Computed values

With DFT (PBEsol), we obtain for NiPdNa2H6 (space group P-3m1, No. 164) (remark: without LO-TO splitting) a highest optical phonon frequency at Γ of 1517 1/cm.

Calculations on Ca2BaNP (space group P4/mmm, No. 123) (at 1.5 GPa) with HSE12s yield a theoretical smallest valence-to-conduction band gap at the same k-point of 0.491 eV.

Calculations on C8H7NO2 (space group P21) with r2SCAN+D3(BJ) yield a distance from oxygen to the furthest atom in its first coordination sphere of 1.229 Å.

With SevenNet-0 (machine-learned potential), we obtain for Ga5NiMg (space group P4/mmm, No. 123) a stiffness matrix element C44 of 4.97 GPa and a Poisson's ratio from the Hill-averaged bulk and shear moduli of 0.428.